First-principles data

When Mg2HgZn3S6 (magnesium mercury zinc sulfide) [P3m1, trigonal] is calculated with r²SCAN-L (remark: doubtful: it includes the strain energy of another functional's geometry), the E_f is -1.01 eV atom⁻¹. When Te [P3121] (+0.5% uniaxial strain along [0001]) is calculated with PBEsol+D3(BJ) (remark: doubtful: it relaxed to a cell whose proportions differ from the given one's by over 8%), the strain energy Es is 0.177 meV per atom and the stress along the uniaxial loading direction (positive for tension) is 0.332 GPa. When TiPS [P4/nmm] is calculated with DFT-PBEsol, the electronic density of states near the Fermi level (within about 0.2 eV) is 0.492 states/eV per atom, the intraband plasma frequency ωp (isotropic average) is 4.287 eV, the free-carrier plasma energy in the ab plane is 4.995 eV, the unscreened plasma frequency along c is 2.287 eV, the mean ρ0 × λ over crystal directions is 12.94 10⁻¹⁶ Ω m² and the basal-plane ρλ is 9.939 10⁻¹⁶ Ω m². When zinc-blende CdS [F-43m] (+2.4% uniaxial strain along [111]) is calculated with DFT-PBEsol, the computed Eg^dir is 0.941 eV. When unstrained CdS (zincblende, F-43m) is measured, the band gap is 2.4 eV (300 K, direct). We ran CAM-B3LYP on Bi3BrO4 [P4/mmm, tetragonal] and found that its computed Eg^dir is 5.419 eV. We ran MACE-MPA-0 (machine-learned potential) on Nb3Al2 intermetallic [P4/mbm, tetragonal] and found that its bulk modulus K is 201 GPa. We ran DFT-r2SCAN on PtNi5 intermetallic [P-6m2, hexagonal] (under biaxial strain of -0.75% in the (0001) plane) and found that its volume is 11.6 A^3/atom. We ran DFT-PBEsol on SrMg2Pb2 intermetallic [I4/mmm, tetragonal] and found that its frequency of the lowest Γ-point optical mode (negative values denote imaginary frequencies) is 40.27 cm^-1. We ran SOGGA on Ba2SrLaO4 [C2/m] and found that its electronic density of states near the Fermi level (within about 0.4 eV) is 0.220 states/eV per atom and its energy relative to the composition-weighted average of Ba3LaO4 and Sr3LaO4 in their C2/m forms is -9.364 meV per atom. When CdZn3O4 [R-3m] is calculated with DFT-r2SCAN (remark: doubtful), the direction-averaged hole mass mh (harmonic mean) is 0.787 m_e. We ran RPA@r²SCAN on WVC2 [Pmm2] and found that its E_f is -0.12 eV atom⁻¹. When Cs4I2O [I4/mmm, tetragonal] is calculated with AM05, the volume is 47.8 A^3/atom.